DFT results

| Formula | Symmetry | System | Functional | Remark | Surface energy [J/m²] |
|---|---|---|---|---|---|
| rhombohedral FeCoNi3 | No. 160 | (11-20)-oriented surface, 7.4-Å-thick slab | MEAM (force field) | - | 2.08 |
| orthorhombic HfZr3N2 | No. 38 | (010)-oriented surface, 11.4-Å-thick slab | r²SCAN+SOC | doubtful: it includes the strain energy of another functional's geometry | 2.23 |
| tetragonal Cu8Sn | No. 139 | (001)-oriented surface, 7.4-Å-thick slab | PET-OMAD-S (machine-learned potential) | - | 1.50 |
| IrSnSe | P21/c | (001) surface, 8.9 Å film | LDA | doubtful: it includes the strain energy of another functional's geometry | 1.31 |
| VTe4 | P4/mcc | (100) surface, 6.4 Å film | GGA-PBEsol | - | 0.16 |
| monoclinic FeCo2 | No. 12 | (110)-oriented surface, 3.4-Å-thick slab | GGA-PBEsol | - | 2.77 |
| tetragonal Nb2Co2In | No. 127 | (100)-oriented surface, 7.0-Å-thick slab | PET-OMat-S (machine-learned potential) | - | 1.94 |
| hexagonal Ag3Zn3Al | No. 176 | (0001)-oriented surface, 6.7-Å-thick slab | PET-OMat-S (machine-learned potential) | - | 0.66 |
| monoclinic Pd5Ge | No. 12 | (110)-oriented surface, 13.3-Å-thick slab | HISS | doubtful: it includes the strain energy of another functional's geometry | 1.32 |
| Cs2TaBr2I4 | C2/m | (110) surface, 6.4 Å film | GGA-PBEsol | - | 0.06 |
| orthorhombic LaCo2Zn5 | No. 71 | (010)-oriented surface, 7.2-Å-thick slab | LDA | doubtful: it includes the strain energy of another functional's geometry | 1.47 |
| tetragonal Ba8Ca | No. 139 | (110)-oriented surface, 9.0-Å-thick slab | HSE | doubtful: it includes the strain energy of another functional's geometry | 0.29 |